Computed values

SnSi3 (space group #63) by r2SCAN meta-GGA -> electronic DOS in a window of about ±0.2 eV centered on the Fermi energy 0.108 states/eV per atom